Computed values

- rhombohedral Sm2Ga2Te (R-3m): rev-vdW-DF2 (remark: 4f moments left out) magnetic moment per atom 0.00 μB per atom
- orthorhombic Th3In2C (Cmmm): DFT (r2SCAN) B_0 77 GPa
- monoclinic CaScAlSiO6(121) (P21/c): DFT (r2SCAN) specific surface energy 1.28 J/m²
- CdBeTe2 (I-42d), temperature: 300, mass of: Cd, mass: 200.6: Boltzmann equation in the hybrid HSE06, with Cd's mass set to 200.6 orientationally averaged κ_ph at T = 300 K from the BTE with HSE06 force constants and an artificial mass for one element 5.21 W/m·K, phonon thermal conductivity κ_ph in the best heat-conducting direction at 300 K from HSE06 Boltzmann transport, with the mass of one atomic species altered 5.43 W/m·K, smallest principal value of the HSE06 BTE lattice thermal conductivity tensor at 300 K with the mass of one element artificially altered 4.78 W/m·K, ratio of maximum to minimum directional lattice thermal conductivity at 300 K from the Boltzmann transport equation with HSE06 and a modified atomic mass for one element 1.14, average isotopically pure lattice thermal conductivity at 300 K (BTE, HSE06, atomic mass of one element changed) 5.33 W/m·K, average fractional linewidth Γ/ω at T = 300 K from the HSE06 phonon BTE with a fictitious mass for one atomic species 0.90 %
- orthorhombic CaNiIn4 (Cmcm): G0W0@r2SCAN excited-electron lifetime at 2 eV from one-shot GW 12.7 fs, electron inelastic mean free path λ at 2 eV in the G0W0 approximation 7.7 nm, electron inelastic mean free path λ at 5 eV in the G0W0 approximation 1.0 nm, G0W0 hole lifetime at 2 eV 4.8 fs, hot-hole inelastic mean free path λ_h at 2 eV from one-shot GW 1.0 nm
- Th2S3-type Ti2O3 (Pnma): DFT (r2SCAN) calculated Kane energy parameter of the lowest vertical band-to-band transition 0.05 eV
- Y2Zr3Si4 (P21/c): r2SCAN, from the optical spectrum ħω_p (Drude) 2.17 eV
- B3 BeTe, temperature: 300, mass of: Be, mass: 24.3: Boltzmann equation in the hybrid HSE06, with Be's mass set to 24.3 wave-like tunneling fraction of κ_L at 300 K from the HSE06 Boltzmann transport equation with one element's atomic mass altered 0.00 %, relative contribution of four-phonon processes to the scattering of heat-carrying modes at 300 K, from the HSE06 Boltzmann transport equation with the atomic mass of one element modified 19.0 %, Λ_50% of κ_L accumulation (300 K, BTE, HSE06, one element's mass changed) 225.3 nm, κ_lat(300 K) along the a axis from the BTE with HSE06 force constants and mass substitution on one element 86.46 W/m·K, HSE06 phonon thermal conductivity in the b direction at 300 K from Boltzmann transport theory with one element's mass artificially altered 86.46 W/m·K, c-axis lattice thermal conductivity κ_l at T = 300 K from Boltzmann transport with the HSE06 hybrid functional and a modified mass for one element 86.46 W/m·K
- hexagonal DyAgSi (P-62m): DFT (r2SCAN) volumetric mass density 8.34 g/cc, energy above the lowest-energy combination of other phases -43 meV atom⁻¹, D(E_F) 0.13 per eV per atom
- trigonal Ca5Ta4O15 (P-3c1): r2SCANh magnetic moment per atom 0.00 μB per atom
- orthorhombic Ti5P3 (Pnma): DFT (r2SCAN) enthalpy of formation -1.22 eV/atom
- trigonal Hf3MoZn2(02-21) (P-3m1): DFT (r2SCAN) specific surface energy 2.22 J/m²
- Fe2P-type Pd2Si: DFT (r2SCAN) 300 K resistivity of 8-nm-wide square nanowires from r2SCAN, corrected for spin-orbit interaction where applicable 34.7 uOhm cm, τ_Drude (300 K, r2SCAN, SOC-corrected where applicable) 11.0 fs, phonon-limited resistivity at 77 K from the Ziman formula (r2SCAN, including any spin-orbit correction) 4.46 uOhm cm, Drude plasma energy at the r2SCAN level, with any correction for the spin-orbit interaction 4.52 eV, temperature coefficient of the phonon-limited resistivity at 300 K (r2SCAN, with any spin-orbit correction) 0.352 % per K, resistivity anisotropy ρ_max/ρ_min (r2SCAN, with any spin-orbit correction) 1.37
- rhombohedral PbAu3O6 (R-3), temperature: 300: Boltzmann equation in r2SCAN average lattice thermal conductivity at 300 K (r2SCAN) 2.31 W/m·K, smallest eigenvalue of the κ_L tensor at 300 K (r2SCAN-BTE) 1.93 W/m·K, max-to-min anisotropy ratio of the phonon thermal conductivity at 300 K from r²SCAN BTE calculations 1.59, r2SCAN average phonon linewidth-to-frequency ratio at 300 K 2.2 %, wave-like tunneling fraction of the lattice thermal conductivity at 300 K from the Boltzmann transport equation with r2SCAN 13.34 %
- C15 LuFe2: DFT (r2SCAN) shear modulus G 26 GPa, tensile modulus 71 GPa
- tetragonal AgCu2NbSe4 (P-42m): DFT (r2SCAN) volume per atom 24.8 Å3/atom